compound & symmetry & case & functional & remark & ionization potential [eV] & experimental value \\
\hline
Mg5S3Se2 (11-20) & R3m, #160 & d_slab = 4.1 Å & rSCAN & - & 6.5 & - \\
WMoS2Te2 & Cm, #8 & sheet, 3 layers thick & LDA & doubtful & 5.1 & - \\
3C-SiC & F-43m & (110) surface, 7.7 Å film, hydrogen-capped & r²SCAN & - & 5.3 & - \\
orthorhombic SnS (010) & Pnma, #62 & d_slab = 8.0 Å & PBE+rVV10L & - & 5.1 & SnS (Pnma): ionisation energy 4.71 eV (single crystal, 300 K, XPS) \\